DFT results

formula; symmetry; system; functional; largest screened local moment along one axis from paramagnetic DMFT [μB]; largest instantaneous local magnetic moment along one axis from DMFT [μB]
VAlO3; R-3; double counting: following, bands: r2scan, kelvin: 600; r²SCAN+DMFT at 600 K, paramagnetic; 1.93; 2.14
AlMo(BO3)2; R-3; double counting: following, bands: r2scan, kelvin: 600; r²SCAN+DMFT at 600 K, paramagnetic; 2.90; 3.02
VSi2B2O8; P-3; double counting: following, bands: r2scan, kelvin: 600; r²SCAN+DMFT at 600 K, paramagnetic; 3.00; 3.03